Simulation summary

With RS-DDH, we obtain for NaCaAt3 (space group P63/mmc) (at 3 GPa) a calculated direct gap E_g,dir of 2.844 eV.